Computed values

KNa<sub>2</sub>MnO<sub>3</sub> (Pnma, orthorhombic) was studied in PBE+U, where its lattice constant a equals 6.464 Å, its unit cell dimension b equals 6.421 Å and its c lattice constant equals 10.42 Å.
ordered Y<sub>3</sub>Sc<sub>0.5</sub>In<sub>0.5</sub>N<sub>4</sub> (P2/m, monoclinic) was studied in r2SCAN, where its lattice constant a equals 5.928 Å, its unit cell dimension b equals 3.415 Å, its c lattice constant equals 11.24 Å, its mass per unit volume equals 5.965 g/cm^3, its mean nearest-neighbor separation equals 2.391 Å and its ∠(a, c) of the conventional cell equals 99.86 deg.
Pt<sub>5</sub>PdCo<sub>6</sub> (Immm, orthorhombic) was studied in PBEsol, where its lattice constant a equals 3.752 Å, its unit cell dimension b equals 7.333 Å, its c lattice constant equals 11.26 Å, its mass per unit volume equals 15.39 g/cm^3, its mean nearest-neighbor separation equals 2.618 Å and its minimum distance from Pd to its nearest neighbors equals 2.623 Å.
Hf<sub>2</sub>N<sub>2</sub>Se (P6<sub>3</sub>/mmc, hexagonal) ((0001) biaxial strain, ε = -1.6%) was studied in r2SCAN, where its lattice constant a equals 3.549 Å, its c lattice constant equals 13.30 Å, its mass per unit volume equals 10.62 g/cm^3, its mean nearest-neighbor separation equals 2.251 Å, its minimum distance from Hf to its nearest neighbors equals 2.096 Å and its maximum first-shell Hf–neighbour separation r<sub>max</sub> equals 2.182 Å.
ZrSeTe (P2<sub>1</sub>/m, monoclinic) (pressure: 4 GPa) was studied in r2SCAN+D3(BJ), where its lattice constant a equals 6.182 Å, its unit cell dimension b equals 3.794 Å, its c lattice constant equals 6.578 Å, its mass per unit volume equals 6.410 g/cm^3, its mean nearest-neighbor separation equals 2.724 Å and its minimum distance from Te to its nearest neighbors equals 2.856 Å.
TiHf<sub>2</sub>VO<sub>8</sub> (C222, orthorhombic) ((100) biaxial strain, ε = +2%) was studied in r2SCAN, where its lattice constant a equals 5.328 Å, its unit cell dimension b equals 10.24 Å, its c lattice constant equals 5.612 Å, its mass per unit volume equals 6.333 g/cm^3, its mean nearest-neighbor separation equals 1.971 Å and its minimum distance from V to its nearest neighbors equals 1.952 Å.
Within r2SCAN, Al<sub>4</sub>ZrTi<sub>2</sub>O<sub>12</sub> (R-3, rhombohedral) is found to have a lattice constant a of 4.880 Å, a c lattice constant of 27.00 Å, a mass per unit volume of 4.355 g/cm^3, a mean nearest-neighbor separation of 1.871 Å, a minimum distance from Zr to its nearest neighbors of 2.112 Å and a maximum first-shell Zr–neighbour separation r<sub>max</sub> of 2.112 Å.
Within r2SCAN, In<sub>2</sub>Al<sub>5</sub>P<sub>6</sub>As (R3m, rhombohedral) is found to have a lattice constant a of 3.975 Å, a c lattice constant of 68.24 Å, a mass per unit volume of 3.337 g/cm^3 and a mean nearest-neighbor separation of 2.391 Å.